Formula	Symmetry	Case	Theory	Remark	Result
monoclinic HfO2	P21/c	In on Hf's site next to interstitial H, net spin 1 μB at charge -1 and 0 μB at charge -2, in a metastable form at charge -1	r2SCAN	one charge is never the lowest (negative U); the pair isn't bound at some charges; this method missed its lab check	transition level above valence band (-1/-2) 2.19 eV; transition level below conduction band (-1/-2) 2.40 eV
reaction HfH(cyclo[CCHCHCHCH])CpCl* → Hf(cyclo[CCHCHCHCH])CpCl* + H* on Hf/N-terminated HfN(100)	-	-	rev-vdW-DF2	this method puts whole depositions too far uphill	reaction energy (each species adsorbed separately) 0.47 eV
clean Ge(001)-2×1	-	reaction Si2H6(g) → Si2H5* + H* (dissociative adsorption; Si2H5 goes to the Ge atom and H to the B atom) at the two atoms of one dimer (bare Ge and bare B), 2.56 nm² cell	r2SCAN+rVV10	-	zero-point correction to the activation barrier (from the adsorbed state) -0.04 eV; zero-point correction to the transition-state energy (relative to the separated reactants) -0.02 eV; zero-point correction to the adsorption energy before reaction 0.02 eV
hexagonal lanthanum oxide	P-3m1, #164	substitutional germanium impurity at the lanthanum site (Ge_La), net spin 1 μB at charge 0 and 0 μB at charge -1, in a metastable form at charge -1	HSE06	one charge is never the lowest (negative U); one vibration describes it poorly; such values missed their lab check	Huang Rhys factor (charge 0, from the geometry of charge -1) 45; effective phonon energy (charge 0, along the 0/-1 configuration coordinate) 35 meV; Huang Rhys factor (charge -1, from the geometry of charge 0) 71; effective phonon energy (charge -1, along the 0/-1 configuration coordinate) 22 meV; emission width at 0 K (electron capture at charge 0) 0.49 eV
amorphous SiO2 with 4.1 OH per nm²	-	reaction O-H* + SiMe2Cl2 → O-SiMe2Cl* + HCl (first ligand exchange), 1.45 nm² cell	transition-state theory on HSE06-D3(BJ)//r2SCAN+rVV10	r2SCAN+rVV10 missed its lab check on barriers; one patch of a glass that a learned potential made	log10 of the rate of crossing the barrier in s⁻¹ (from the gas at 1 Torr, per free site, 200 °C) -5.7; log10 of the rate of crossing the barrier in s⁻¹ (from the gas at 1 Torr, per free site, 300 °C) -4.6; log10 of the rate of crossing the barrier in s⁻¹ (from the gas at 1 Torr, per free site, 400 °C) -3.8; log10 of the rate constant of crossing the barrier in s⁻¹ (from the adsorbed state, 100 °C) -7.8; log10 of the rate constant of crossing the barrier in s⁻¹ (from the adsorbed state, 200 °C) -3.7; log10 of the rate constant of crossing the barrier in s⁻¹ (from the adsorbed state, 300 °C) -1.1
magnesium oxide	-	substitutional arsenic impurity at the magnesium site (As_Mg), neutral, 1 unpaired electron, 1e20 defects/cm³	PBEsol (partly with r2SCAN force constants) + T-matrix and Boltzmann transport	the same calculation in r2SCAN missed its lab check; leaves out scattering by the defect's spin or reorientation	lattice thermal conductivity at 300 K (with only the defect's mass change) 45.5 W/(m K); lattice thermal conductivity at 300 K (with only the defect's force-constant change) 38.1 W/(m K)
amorphous indium gallium zinc oxide with an atomic ratio of In:Ga:Zn = 5:1:3	-	O atom (bonded to 1 Ga and 3 Zn; 2.88 Å from the defect) at an O vacancy holding one H (charge +1; as H on metal; the missing O was bonded to 1 In, 1 Ga and 1 Zn; nearest metals Ga at 1.7 Å, Zn at 1.8 Å, In at 2.3 Å, Zn at 3.4 Å and In at 3.5 Å)	r2SCAN	such values missed their lab check; a learned potential made the glass	quadrupole coupling C_Q of ¹⁷O -3.47 MHz; field-gradient asymmetry η 0.73
amorphous indium gallium zinc oxide with an atomic ratio of In:Ga:Zn = 5:1:6	-	In atom (with a share of the trapped electrons; neighbours O at 2.07, 2.16, 2.24 and 2.38 Å; nearest metal In at 2.90 Å; 3.94 Å from the defect) at interstitial H (charge -1; as a hydroxyl; nearest metals Zn at 2.3 Å, Zn at 2.4 Å, Zn at 2.5 Å, In at 2.9 Å and Zn at 2.9 Å)	r2SCAN ΔSCF	not checked against measurements; a learned potential made the glass; it may ionize in a larger cell; metals trap two of the electrons, and in HSE06 such forms are almost never as stable as charge +1; includes a lasting rearrangement of the glass; without the cell's charged background, about 0.2 eV higher per unit of positive charge	core-level In 3d binding-energy shift (relative to its element's mean in the defect-free film) -0.74 eV
amorphous In-Ga-O with In:Ga = 1:2	-	O atom (neighbours Ga at 1.93 Å (which has 4 O), In at 2.17 Å (5 O), In at 2.25 Å (5 O), In at 2.37 Å (6 O)), defect-free, quenched sample 4, 1 eV broadening, energy scale calibrated to ZnO's measured peak	r2SCAN with half a core hole	not checked against measurements; a learned potential made the glass	peak cross-section of the O K-edge absorption (1st of 2 peaks) 1.42 Mb; peak cross-section of the O K-edge absorption (2nd of 2 peaks) 1.17 Mb
polar o-ZrO2 co-doped with cation-site La (3.12%) and anion-site Cl (1.56%)	-	stress-free, one quasi-random Zr31LaO63Cl cell, uniform polarization reversal with the polar and spacer layers swapping roles	PBEsol	not checked against measurements; another path to the same state is lower	switching barrier 91.7 meV per formula unit
transition state of the gas-phase silylation Ni(Me-amd)2 + SiH4 → Ni(Me-amd)(SiH3) + HMe-amd	-	triplet path; HMe-amd: N,N'-dimethylacetamidine, Me-amd: N,N'-dimethylacetamidinate	ωB97X-D3(BJ)	-	Ni-N distance (breaking bond) 2.02 Å; Ni-N Mayer bond order (breaking bond) 0.66; H-Si distance (breaking bond) 1.79 Å; H-Si Mayer bond order (breaking bond) 0.48; Ni-Si distance (forming bond) 2.52 Å; Ni-Si Mayer bond order (forming bond) 0.48
interstitial H in amorphous In-Ga-Zn oxide (In:Ga:Zn = 3:1:1)	-	168-atom sample no. 3	HISS + transition-state theory with r2SCAN prefactors	a learned potential made the glass; the activation energy is too high, to judge by measurements; corrected for the glass's own relaxation	log10 of the diffusivity's Arrhenius prefactor in cm²/s (charge +1, 100 to 400 °C) -0.4
amorphous indium gallium zinc oxide with an atomic ratio of In:Ga:Zn = 1:1:2	-	Zn atom (bonded to 4 O; 3.23 Å from the defect) at an O vacancy with one H 3.4 Å away (charge -1; as H on metal; the missing O was bonded to 1 Ga and 3 Zn; the metals nearest to the vacant site are Zn at 1.5 Å, Ga at 1.6 Å, Zn at 2.8 Å, Zn at 3.3 Å and Zn at 3.4 Å)	r2SCAN	not checked against measurements; a learned potential made the glass; metals trap two of the electrons, and in HSE06 such forms are almost never as stable as charge +1; without the cell's charged background, about 0.2 eV higher per unit of positive charge; with the core hole its sign may differ	initial-state Zn 1s binding-energy shift (relative to its element's mean in the defect-free film) -0.08 eV; initial-state Zn 1s binding-energy shift (relative to the same atom without the defect) 0.04 eV
bare Ge(100), with buckled dimers (p(2×2))	-	Cl atom (in Cl3Zr; bonded to Zr, and to Ge of the surface) of the adsorbed product of the step ZrCl4 → ZrCl3* + Cl*, coverage 0.78 per nm²	r2SCAN+rVV10	the product may have lower forms	bond length Cl-Zr 2.72 Å; bond length Cl-Ge (to the surface) 2.38 Å; height above the adsorbate-free surface's top heavy atom 1.6 Å
methyl-terminated OSG (SiCOH) with Me/Si ≈ 0.33 (Si30C10O55H30 cell)	-	reaction Si-CH3 + HBr → Si-Br + CH4 of one molecule with one Si-CH3 bond, mean over 3 typical bonds	rev-vdW-DF2 on r2SCAN+rVV10 geometries	the same calculation in r2SCAN+rVV10 missed its lab check on reaction energies; the glass is a bond-switching model	reaction energy (from the free gas and the empty glass, with the by-product removed to the gas, negative if favourable) -0.86 eV
amorphous Ga2O3	-	O atom (bonded to 4 Ga; 2.84 Å from the defect) at interstitial H (charge +1; as a hydroxyl; nearest metals Ga at 2.5 Å, Ga at 2.5 Å, Ga at 2.7 Å, Ga at 2.9 Å and Ga at 3.1 Å)	r2SCAN	such values missed their lab check; a learned potential made the glass	quadrupole coupling C_Q of ¹⁷O -1.20 MHz; field-gradient asymmetry η 0.57
reactant complex of the gas-phase protolysis Al(CH3CH(CH3)O)(CH3)2 + PH3 → Al(CH3)2(PH2) + CH3CH(CH3)OH	-	singlet	ωB97M-V//ωB97X-D3(BJ)	not checked against measurements	enthalpy at 298 K relative to the separated reactants -32.8 kJ/mol
interstitial H near the interface of GeO2 on Ge(110)	-	7.7 Å into the Ge from interface 1, bonded to 2 Ge at charge +1, bonded to 1 Ge at charge -1	HISS	one site in one model; its depth differs with its charge; the same calculation in HSE06 missed its lab check	transition level above valence band of Ge (+1/-1) 0.58 eV
bare TiN(100) surface	-	reaction AlCl3 → AlCl2* + Cl* (dissociative adsorption), 1.16 nm² cell	rev-vdW-DF2//r2SCAN+rVV10	r2SCAN+rVV10 missed its lab check on barriers	transition-state energy (relative to the separated reactants) -1.48 eV; reverse barrier 0.36 eV
amorphous Ga-Zn-O with Ga:Zn = 1:5	-	O atom (bonded to 4 Zn; 3.16 Å from the defect) at an O vacancy holding one H (charge +1; as H on metal; the missing O was bonded to 2 Ga and 1 Zn; nearest metals Ga at 1.7 Å, Zn at 2.0 Å, Ga at 2.9 Å, Zn at 3.1 Å and Ga at 3.4 Å)	HSE06 on r2SCAN geometries	such values missed their lab check; a learned potential made the glass	quadrupole coupling C_Q of ¹⁷O 2.45 MHz
bixbyite indium oxide	-	oxygen self-interstitial paired with a substitutional zirconium impurity at the indium site (O_i–Zr_In), charge 0, spin 1/2, on the In site with 6 O at a mean 2.19 Å, about C1 symmetry, nucleus: In with 6 O at 2.13 to 2.27 Å, 3.11 Å from the atom with the most spin	HSE06	this charge is never the stable one; the isotropic part lacks core polarization	isotropic ¹¹⁵In hyperfine coupling a -46.4 MHz; axial ¹¹⁵In hyperfine coupling b (A∥ = a + 2b) -1.28 MHz
hydroxylated (-111) face of monoclinic-phase ZrO2 bearing 4.5 bridging OH groups per square nanometer	-	C atom (bonded to 3 H and C; C-C 1.54 Å; one of 2 alike) of intact adsorbed AlEt3, coverage 0.75 per nm²	r2SCAN on r2SCAN+rVV10 geometries	a bond of the surface opens	Bader charge of C (ground state) 0.01 e; Bader charge of C (with the core hole, counting its charge) -1.05 e; adsorbate's gain of Bader electrons with the core hole (which overstates the charge transfer) 0.09
B transport along the (11-23)/[1-100] symmetric tilt grain boundary in hexagonal close-packed Ru	-	-	RPBE	the same calculation in r2SCAN missed its lab check	segregation energy from its most stable site in bulk Ru (negative if bound) -1.93 eV
tetragonal strontium titanate	I4/mcm, #140	substitutional tungsten impurity at the titanium site (W_Ti), charge +1, spin 1/2, about C1 symmetry, nucleus: O with 1 Ti at 1.96 Å, 1 W at 1.97 Å and 2 Sr at 2.72 to 2.81 Å, 1.97 Å from the atom with the most spin	DD-PBE0 on HSE06 geometries	some of the distortion may be the host's own	isotropic ¹⁷O hyperfine coupling a 4.06 MHz; axial ¹⁷O hyperfine coupling b (A∥ = a + 2b) -1.28 MHz; quadrupole coupling eQVzz/h of ¹⁷O -1.43 MHz; net spin on the atom (in its Voronoi cell) 0.021 electrons